Simulation summary

## PtAl (space group P213), randomly placed Pt atoms on Al sites, 6.2 per 100 lattice sites, or 12% of the Al sites, atoms at rest, averaged over directions
PBEsol + Kubo-Greenwood results
remark: not checked against measurements; the host has few or slow carriers, so it may be off severalfold; spin-orbit coupling, which is left out, would probably raise it
electrical resistivity in the T → 0 limit: 101 micro-ohm cm
ratio of residual resistivity ρ$_{0}$ to defect content: 16 μΩ cm per % of sites

## an isolated pair of neutral O and Mn atoms, lowest electronic state found, positive if the Mn end is positive
scalar-relativistic r2SCAN results
electric dipole moment μ(r = 0.4 Å): 0.88 D
electric dipole moment μ(r = 0.45 Å): -0.72 D
electric dipole moment μ(r = 0.5 Å): -0.67 D
electric dipole moment μ(r = 0.6 Å): -2.61 D
electric dipole moment μ(r = 0.7 Å): -3.37 D
electric dipole moment μ(r = 0.8 Å): -3.34 D

## pre-reaction complex of the gas-phase reaction C$_{6}$H$_{5}$NH$_{2}$ + SiCl(OSiH$_{3}$)$_{3}$ → HCl + Si(OSiH$_{3}$)$_{3}$(NHC$_{6}$H$_{5}$), singlet; second reactant: a molecular model of a chloride; surface modeled: silica
PBE0-D3(BJ)//ωB97X-D3(BJ) results
remark: not checked against measurements
enthalpy change from the free reactants at 298 K: -28.6 kJ mol⁻¹

## InGaZnO$_{4}$ in the amorphous state, O atom (bonded to 1 In and 2 Ga; 3.85 Å from the defect) at interstitial H (charge +1; as a hydroxyl; nearest metals In at 2.5 Å, In at 2.7 Å, Ga at 2.7 Å, Ga at 2.9 Å and In at 3.1 Å)
DFT (r2SCAN) results
remark: not checked against measurements; a learned potential made the glass; without the cell's charged background, about 0.2 eV higher per unit of positive charge; with the core hole its sign may differ
O 1s binding energy shift without final-state effects, relative to the O average in the defect-free film: -0.04 eV
initial-state ΔBE(O 1s) vs. the same atom without the defect: 0.17 eV

## one rhodium atom on an unsupported 1T-SnS$_{2}$ monolayer with two sulfur vacancies, one on each side, at the closest possible distance, adsorbed state, 46-atom supercell of the sheet
r2SCAN+rVV10 results
E$_{HOMO}$ vs. vacuum level on the side with the atom: -5.90 eV
lowest unoccupied level relative to vacuum on the atom side: -5.38 eV

## clean (0001) facet of Ru, dicarbonyl(cyclopentadienyl)cobalt adsorbed, supercell area of 1.01 nm²
transition-state theory on optB88-vdW//r2SCAN+rVV10 results
remark: not checked against measurements
Arrhenius activation energy of molecular desorption at 250 °C: 3.12 eV
log10 k$_{des}$ (k$_{des}$ in s⁻¹) for desorption of the intact molecule at 150 °C: -17.7
log10 k$_{des}$ (k$_{des}$ in s⁻¹) for desorption of the intact molecule at 250 °C: -10.6
log10 k$_{des}$ (k$_{des}$ in s⁻¹) for desorption of the intact molecule at 350 °C: -5.8
log10 k$_{des}$ (k$_{des}$ in s⁻¹) for desorption of the intact molecule at 450 °C: -2.4

## gas-phase reaction Si(CH3)3(NHSi(CH3)3) + SiH(OSiH3)3 → SiH(CH3)3 + Si(CH3)3(NHSi(OSiH3)3), second reactant: a molecular model of a hydride; surface modeled: silica
ωB97X-D3(BJ) results
ΔS‡ (298 K, 1 bar, singlet path, vs. separated reactants): -241.5 J/(mol K)
zero-point energy of the singlet transition state relative to the separated reactants: 11.0 kJ mol⁻¹

## amorphous Ga-Zn oxide (Ga:Zn = 5:1), O atom (bonded to 3 Ga at 1.84 to 1.90 Å), defect-free, quenched sample 2
r2SCAN with semicore states results
remark: such values missed their lab check; a learned potential made the glass
NQCC C_Q for ¹⁷O: 4.45 MHz

## gas-phase reaction GeI4 + HF → GeFI3 + HI
r2SCAN-D4//PBE0-D3(BJ) results
ΔrH(298 K): 15.7 kJ mol⁻¹

## the reaction (Cp)* → CHCHCHCHCH* on Rh(111)
rev-vdW-DF2 results
C···C distance in the TS, breaking bond: 1.99 Å
rigid-slab imaginary frequency at the first-order saddle point, given as a positive number: 508 1/cm
net Bader charge on the adsorbate in the activated complex: -0.29 e
zero-point energy correction to the forward activation energy: -0.09 eV

## interstitial H in amorphous Ga-Zn oxide (Ga:Zn = 2:1), 168-atom sample no. 6
HISS + transition-state theory with r2SCAN prefactors results
remark: a learned potential made the glass; the activation energy is too high, to judge by measurements
log10 of the defect diffusion coefficient in cm²/s for charge state +1 at 100 °C: -18.9
log10 of the defect diffusion coefficient in cm²/s for charge state +1 at 200 °C: -15.2
log10 of the defect diffusion coefficient in cm²/s for charge state +1 at 300 °C: -12.8
log10 of the defect diffusion coefficient in cm²/s for charge state +1 at 400 °C: -11.1

## amorphous InZnO_x (In/Zn = 2/1), O atom (bonded to 2 In and 2 Zn; 2.78 Å from the defect) at interstitial H (charge -1; as a hydroxyl; nearest metals Zn at 2.3 Å, Zn at 2.5 Å, In at 2.7 Å, In at 2.9 Å and In at 2.9 Å)
LAK on r2SCAN geometries results
remark: such values missed their lab check; a learned potential made the glass; it may ionize in a larger cell; metals trap two of the electrons, and in HSE06 such forms are almost never as stable as charge +1; includes a lasting rearrangement of the glass
NQCC C_Q for ¹⁷O: -1.09 MHz

## clean Mo(110) single-crystal surface, ordered monolayer of the phosphonic acid C6H7O3P (R-PO(OH)2 → RPO3* + H2, R = phenyl), 4.77 molecules per square nanometre, with 2 in the computational cell
optB88-vdW on rev-vdW-DF2 geometries results
remark: this kind of calculation missed its lab check; such changes were mostly too negative; noisy by about 0.05 eV
ΔΦ: -2.09 eV

## an interstitial N2 molecule in amorphous Ga-Zn oxide (Ga:Zn = 1:5), at a site beside a void where it rests at charge 0 as an N2 molecule, with N bonded to no metal, and N bonded to Zn at 2.37 Å, Fermi level at the conduction band minimum, against N2 gas
HISS results
remark: a learned potential made the glass; not checked against measurements; without dispersion; one site in one model
E^f (q = 0): 1.59 eV

## CaF$_{2}$(111) surface, top Ca atom (originally bonded to 7 F) carrying 2 hfac (the surface has 2 F fewer), cell area 1.52 nm²
r2SCAN+rVV10 results
Bader charge q of the calcium atom: 1.70 e
total net charge on the ligands (Bader): -1.76 e
outward relaxation of the Ca atom: 0.20 Å
shortest Ca–surface bond length: 2.31 Å
number of bonds anchoring the calcium atom to the surface that remain: 5

## reaction BH$_{3}$(CO)(g) + e⁻ → BH$_{2}$(CO)⁻(g) + H(g)
PBE0-D3(BJ)//ωB97X-D3(BJ) results
remark: not checked against measurements
reaction threshold energy from thermochemistry at 0 K: 2.08 eV

## gas-phase reaction Si(allyl)(NMe2)3 → Si(NMe2)3 + allyl
a collision-limit estimate on ωB97M-V//PBE0-D3(BJ) results
remark: not checked against measurements
upper-limit estimate of log10(k$_{∞}$ / s⁻¹) at T = 200 °C: -16.2
upper-limit estimate of log10(k$_{∞}$ / s⁻¹) at T = 300 °C: -9.9
upper-limit estimate of log10(k$_{∞}$ / s⁻¹) at T = 400 °C: -5.4

## 2×1 reconstruction of the Si$_{0.5}$Ge$_{0.5}$ (100) surface terminated with one chlorine per dimerized atom, SiHCl3 adsorbed, supercell area of 1.22 nm²
transition-state theory on optB88-vdW//r2SCAN+rVV10 results
remark: not checked against measurements; one random arrangement of the alloy
log10 k$_{des}$ (k$_{des}$ in s⁻¹) for desorption of the intact molecule at 150 °C: 12.8

## o-hafnium dioxide (space group Pca2$_{1}$), boron interstitial migration, path: the lowest for long-range travel along one line, charge -1
DFT (r2SCAN) results
remark: a rival form or path lies close; not checked against measurements
ΔV$_{m}$ (> 0 if the migration barrier rises under compression): 4.4 Å³
biaxial strain sensitivity of the activation energy for migration, (001) plane, tension positive: -14 meV/%
strain derivative of the migration barrier for uniaxial stress along [100] (tensile strain positive): -15 meV/%

## rutile stannic oxide (space group P4$_{2}$/mnm), iridium replacing tin
hybrid DFT (HSE06) results
d$_{min}$(Ir–O), q = +2: 1.88 Å
off-center displacement of Ir (charge state +2): 0.01 Å
d$_{min}$(Ir–O), q = +1: 1.94 Å
off-center displacement of Ir (charge state +1): 0.01 Å
d$_{min}$(Ir–O), q = 0: 1.98 Å
off-center displacement of Ir (charge state 0): 0.01 Å

## gallium(III) arsenide (GaAs) (space group F$\bar{4}$3m), γ-line for a rigid shift of 1/2[1$\bar{1}$0] on the (111) plane, shuffle plane, n-type with a carrier density of 2×10²⁰ cm⁻³
PBEsol on r2SCAN geometries results
remark: not checked against measurements
unstable SFE with both in-plane and out-of-plane relaxation: 992 mJ/m²

## an O vacancy with added 2 H near the interface of amorphous HfO2 on amorphous SiO2, 0.3 Å into the amorphous HfO2 from interface 1
hybrid DFT (HSE06) results
remark: one site in one model
total spin moment in charge state 0: 0.00 μB

## gas-phase dissociative electron attachment e⁻ + Zr(CH2SiMe3)Cl3 → Zr(CH2SiMe3)Cl2⁻ + Cl
r2SCAN-D4//ωB97X-D3(BJ) results
remark: not checked against measurements; a ground state's spin is unsure
reaction threshold energy from thermochemistry at 0 K: 4.05 eV

## WC (space group P-6m2), free-standing 1.26 nm thick (10-10) film, 10 atomic layers, unlike faces with the top one C-terminated
PBEsol on rescaled r2SCAN geometries results
remark: functionals differ widely on its moments
Fermi-level DOS per atom: 0.360 states/(eV atom)